Q: What does HSE06 hybrid DFT give for interstitial H atom in the vicinity of the a-SiO$_{2}$/a-InGaZnO$_{4}$ interface (5.3 Å into the amorphous InGaZnO4 from interface 1, bonded to 1 O at charge +1, bonded to 1 Ga at charge -1) (remark: one site in one model; one charge is only metastable; the glass itself may hold the carrier; this method missed its lab check; includes rebonding)?
A: The offset ΔQ of the potential energy minima in the configuration coordinate diagram, +1/-1 is 17.9 amu^½ Å.

Task: estimate the r2SCAN meta-GGA result for a Sb substitutional on N in β-Si$_{3}$N$_{4}$ (on the N site with 3 Si neighbours at a mean 1.74 Å, net spin 1 μB at charge -1 and 0 μB at charge -2, in a metastable form at charge -2) (remark: it has rearranged away from the named sites; one charge is never the lowest (negative U)).
Answer: generalized coordinate change ΔQ, charge states -1/-2 1.98 amu^½ Å and ΔR$_{max}$ between charge states -1 and -2 0.18 Å

Q: What does HSE06 hybrid DFT give for interstitial H atom in the vicinity of the a-Al$_{2}$O$_{3}$/a-InGa$_{3}$Zn$_{2}$O$_{8}$ interface (3.0 Å into the amorphous InGa3Zn2O8 from interface 2, bonded to 1 O at charge +1, bonded to 1 Ga + 1 In at charge -1) (remark: one site in one model; one charge is only metastable; its depth differs with its charge; this method missed its lab check; includes rebonding)?
A: The offset ΔQ of the potential energy minima in the configuration coordinate diagram, +1/0 is 16.6 amu^½ Å.

Task: estimate the DD-r2SCAN result for an interstitial Mn atom in diamond cubic Si (Fd-3m, #227) (net spin 5 μB at charge +2 and 4 μB at charge +1).
Answer: generalized coordinate change ΔQ, charge states +2/+1 0.92 amu^½ Å and ΔR$_{max}$ between charge states +2 and +1 0.07 Å

Task: estimate the r2SCAN meta-GGA result for a Fe substitutional on Al in alpha-Al$_{2}$O$_{3}$ (net spin 5 μB at charge 0 and 4 μB at charge -1).
Answer: generalized coordinate change ΔQ, charge states 0/-1 1.02 amu^½ Å and ΔR$_{max}$ between charge states 0 and -1 0.09 Å

Q: What does r2SCAN meta-GGA give for interstitial C in 4H-SiC (P6$_{3}$mc, #186) (net spin 2 μB at charge 0 and 1 μB at charge -1, in a metastable form at charge 0)?
A: The generalized coordinate change ΔQ, charge states 0/-1 is 2.24 amu^½ Å and the ΔR$_{max}$ between charge states 0 and -1 is 0.36 Å.

Task: estimate the HSE06 hybrid DFT result for vanadium (V, which isn't a vacancy) on Hf's site in monoclinic HfO2 (P21/c) (net spin 1 μB at charge +2 and 0 μB at charge +1) (remark: the same atoms are lower as another defect).
Answer: generalized coordinate change ΔQ, charge states +2/+1 3.10 amu^½ Å and ΔR$_{max}$ between charge states +2 and +1 0.21 Å

Q: What does HISS give for interstitial K in alpha-quartz SiO2 (P3221) (net spin 1 μB at charge 0 and 0 μB at charge -1, in a metastable form at charge 0) (remark: one charge is never the lowest (negative U))?
A: The generalized coordinate change ΔQ, charge states 0/-1 is 6.47 amu^½ Å and the ΔR$_{max}$ between charge states 0 and -1 is 0.45 Å.

Task: estimate the HISS result for a vacancy–Be defect pair (V$_{Al}$–Be$_{Al}$) in 2H-AlN (net spin 0 μB at charge 0 and 1 μB at charge -1) (remark: the spin is unsure; may be a broken-symmetry spin state).
Answer: generalized coordinate change ΔQ, charge states 0/-1 1.30 amu^½ Å and ΔR$_{max}$ between charge states 0 and -1 0.14 Å

Task: estimate the HSE06 hybrid DFT result for a vacancy–vacancy defect pair (V$_{O}$–V$_{In}$) in monoclinic InGaZnO$_{4}$ (P2/m, #10) (with its cations ordered, on the In site with 6 O neighbours at a mean 2.19 Å and the O site with 3 In + 1 Zn neighbours at a mean 2.12 Å, net spin 1 μB at charge +2 and 2 μB at charge +1, in a metastable form at charge +1) (remark: one charge is never the lowest (negative U)).
Answer: generalized coordinate change ΔQ, charge states +2/+1 4.70 amu^½ Å and ΔR$_{max}$ between charge states +2 and +1 0.32 Å

Task: estimate the DD-r2SCAN result for a vacancy–B defect pair (V$_{Ga}$–B$_{Ga}$) in hexagonal GaN (net spin 2 μB at charge -1 and 1 μB at charge -2).
Answer: generalized coordinate change ΔQ, charge states -1/-2 1.68 amu^½ Å and ΔR$_{max}$ between charge states -1 and -2 0.10 Å

Task: estimate the DD-r2SCAN result for an interstitial C atom in zinc-blende SiGe (an ordered alloy, net spin 0 μB at charge 0 and 1 μB at charge -1).
Answer: generalized coordinate change ΔQ, charge states 0/-1 2.33 amu^½ Å and ΔR$_{max}$ between charge states 0 and -1 0.25 Å